Simulation summary

[r²SCAN+U] Cu3Ni4NbO12 in Im-3: interband ε2 (3 eV) = 7.9, interband ε2 (5 eV) = 7.7
[r²SCAN+rVV10] rhombohedral Ba8P3NCl4 in #166: distance to the next valence band = 0.00 eV